DFT results

Q: What does LDA give for BaYLiS3 (P21/m)?
A: The electron effective mass is 0.44 electron masses.

Q: What does r2SCAN give for Mg7S2Se2Te3 (R3m)?
A: The electron effective mass is 0.24 electron masses.

Task: estimate the M06-SX result for Ba4SSe3 (Cmmm) (remark: doubtful).
Answer: electron effective mass 0.39 electron masses

In experiments on SiO2 (amorphous), the electron mass is 0.5 m_e (film, tunnelling effective mass, thermally grown thin oxide, Fowler-Nordheim tunnelling).
Task: estimate the PBEsol result for SiO2 (silicon(IV) oxide) (P21).
Answer: electron effective mass 0.55 electron masses

Task: estimate the rev-vdW-DF2 result for GeSn2Zn3O6 (P4mm) (under 2 GPa).
Answer: electron effective mass 0.71 electron masses

Task: estimate the GLLB-SC result for Ta2MoO8 (Cmm2) (under 10 GPa) (remark: doubtful).
Answer: electron effective mass 0.71 electron masses

Task: estimate the r2SCAN result for Ca4H6BrCl (C2/m) (-3% uniaxial strain along [010]) (remark: doubtful).
Answer: electron effective mass 0.66 electron masses

Task: estimate the WC result for t-hafnium(IV) oxide.
Answer: electron effective mass 0.80 electron masses

Q: What does rev-vdW-DF2 give for Sb2SSe2 (C2/m) (under 0.5 GPa)?
A: The electron effective mass is 0.15 electron masses.

Q: What does HSE06 give for Li3Nb2S11 (C2/c)?
A: The electron effective mass is 1.41 electron masses.

Q: What does PBEsol give for CdAlNO (Pmc21) (cell parameters taken from ZnAlNO)?
A: The electron effective mass is 0.25 electron masses.

Q: What does r2SCAN+D4 give for BiSCl (Pnma) (on the lattice of BiSBr)?
A: The electron effective mass is 0.72 electron masses.

Task: estimate the r2SCAN result for Sn4GeTe5 (I4) (+2% (001) biaxial strain).
Answer: electron effective mass 0.18 electron masses

Q: What does r2SCAN give for Cu2CdHfSe2Te2 (Fmm2)?
A: The electron effective mass is 0.60 electron masses.

Task: estimate the r2SCAN result for Hg2Zn3Se4Te (Imm2) (remark: doubtful: the gap is so narrow that the bands may be inverted).
Answer: electron effective mass 0.04 electron masses

Task: estimate the PBEsol result for BaSrZnP2 (Cmc21).
Answer: electron effective mass 0.33 electron masses

Q: What does HSE06 give for Sr2Lu2O5 (P4/mmm)?
A: The electron effective mass is 0.37 electron masses.

Q: What does r2SCAN+D3(BJ)-ATM give for double perovskite LiLa2TaO6 (under 12 GPa)?
A: The electron effective mass is 1.70 electron masses.

Task: estimate the PBEsol result for MoS3 (Pbcn).
Answer: electron effective mass 0.38 electron masses

Q: What does mBEEF give for RbKCdO2 (I4mm) (+3% (001) biaxial strain)?
A: The electron effective mass is 0.72 electron masses.

Task: estimate the HSE12 result for Li3AcAs2 (P-3m1).
Answer: electron effective mass 0.31 electron masses

Q: What does HSE06+D3(BJ) give for ZrTi3S8 (R-3m)?
A: The electron effective mass is 0.43 electron masses.

Q: What does LDA give for Ta2Pd2AlIn (P-4m2) (remark: doubtful: the gap is so narrow that the bands may be inverted)?
A: The electron effective mass is 0.25 electron masses.

Task: estimate the HSE06+D3 result for CHF3 (P63) (at 8 GPa) (remark: doubtful: two programs disagree under rVV10).
Answer: electron effective mass 3.29 electron masses